Calculated properties

compound	space group	case	theory	remark	result
ZrTiInN	P-3m1	-	DFT (r2SCAN)	-	mass density 6.97 g/cm^3; ΔE vs. competing phases 27 meV atom⁻¹; cohesive energy 5.58 eV per atom; electronic density of states at the Fermi level N(E<sub>F</sub>) 0.43 per eV per atom
Ba<sub>4</sub>P<sub>2</sub>O	Cmce	-	hybrid DFT (HSE06)	-	theoretical minimum vertical gap between the valence and conduction bands 1.63 eV; theoretical band gap including spin-orbit coupling 1.62 eV
ScFe4Ga4Al4	I4/mmm	-	DFT (r2SCAN)	-	cell volume per atom 14.3 Å3/atom
Mn<sub>3</sub>Fe<sub>5</sub>	Cmmm	-	DFT (r2SCAN)	-	largest local moment 3.41 μB; magnetisation μ<sub>0M</sub> 1.87 T; absolute spin polarisation at the Fermi level 55 %; ferromagnetic stabilization energy relative to the lowest competing magnetic order -79 meV per magnetic atom
BaSrZnWO<sub>6</sub>	F-43m	-	hybrid DFT (HSE06)	-	magnetization M 0.00 Bohr magnetons per atom
AgIn2SbTe2	I-4m2	temperature: 300	hybrid DFT (HSE06)	-	phonon thermal conductivity in the direction of highest conductivity at room temperature from HSE06 Boltzmann transport calculations 3.58 W/m-K; average isotopically pure lattice thermal conductivity at room temperature (BTE, HSE06) 3.12 W/m-K; four-phonon scattering rate normalized to the total rate for heat-carrying phonons at room temperature (BTE at the HSE06 level) 23.9 %; phonon MFP at 50% of cumulative κ<sub>L</sub> at room temperature from the HSE06 Boltzmann transport equation 83.7 nm; a-axis lattice thermal conductivity at room temperature (BTE, HSE06) 3.58 W/m-K; bb component of the lattice thermal conductivity tensor at room temperature (BTE with HSE06 force constants) 3.58 W/m-K
Hf<sub>2</sub>NiGe	P2<sub>1</sub>/m	-	DFT (r2SCAN)	-	width of the photon-energy interval showing hyperbolic behaviour 0.00 eV; CIELAB chroma 8; L* colour parameter 73; color coordinate a* 5; CIELAB yellow-blue coordinate b* 7; minimum plasma energy over polarizations 2.92 eV
Gd3SbO7	Cmcm	-	HSE06, on the structure from r²SCAN, of the electrons alone, at long wavelengths	-	n<sub>max</sub> − n<sub>min</sub> 0.007; index of refraction (n) 1.973
KMgSb	P4/nmm	-	DFT (r2SCAN)	-	mass density 3.21 g/cm^3; ΔE vs. competing phases -125 meV atom⁻¹; cohesive energy 2.45 eV per atom
Sc<sub>4</sub>InN<sub>3</sub>	P6<sub>3</sub>/mmc	-	r²SCAN, for the best-conducting or the mean polarisation	above a zero of ε1 at 0.98 eV that is too damped to count	lowest plasmon excitation energy (polarization-averaged or polarized along the best-conducting direction) 13.22 eV
Sr2InNbO6	P21/c	-	DFT (r2SCAN)	-	mass density 5.92 g/cm^3; ΔE vs. competing phases -33 meV atom⁻¹; cohesive energy 5.85 eV per atom
Sc<sub>6</sub>ReO<sub>12</sub>	R-3	-	DFT (r2SCAN)	-	mass density 5.01 g/cm^3; ΔE vs. competing phases 13 meV atom⁻¹; cohesive energy 6.84 eV per atom
Li<sub>2</sub>HfN<sub>2</sub>	P-3m1	-	DFT (r2SCAN)	-	modulus of rigidity 129 GPa; Young's modulus E 299 GPa
SiAsN3	P21	(10-1) surface	DFT (r2SCAN)	-	surface formation energy 1.26 J/m^2
SrAg<sub>4</sub>Cd (1 3 0) surface	Cmmm	-	DFT (r2SCAN)	-	surface formation energy 0.81 J/m^2
Cd4ZnS5	R3m	temperature: 300, mass of: Zn, mass: 200.6	Boltzmann equation in r²SCAN, with Zn's mass set to 200.6	-	relative coherence contribution to the lattice thermal conductivity at room temperature (BTE, r2SCAN, one element's mass changed) 2.04 %; relative weight of four-phonon processes in the scattering of heat-conducting phonons at room temperature after changing the mass of one atomic species (r2SCAN Boltzmann transport) 23.3 %; phonon MFP at 50% κ<sub>L</sub> accumulation at room temperature from the r2SCAN BTE with the atomic mass of one element modified 74.8 nm; κ<sub>L</sub> along a at room temperature (BTE, r2SCAN, one element's mass modified) 6.47 W/m-K; r2SCAN lattice thermal conductivity κ<sub>lat</sub> in the b direction at room temperature from the Boltzmann transport equation with one element's mass altered 6.47 W/m-K; phonon thermal conductivity in the c direction at room temperature from the BTE with r2SCAN force constants and one element assigned a different mass 5.42 W/m-K